DFT results

When monoclinic LiSn<sub>2</sub>I<sub>5</sub> in C2 (-1% uniaxial strain parallel to [100]) is calculated with GGA-PBEsol, the volume per atom is 38 Å^3/atom. When tetragonal PbGe<sub>7</sub> in I-42m is calculated with GFN1-xTB (tight binding), the volume per atom is 26 Å^3/atom.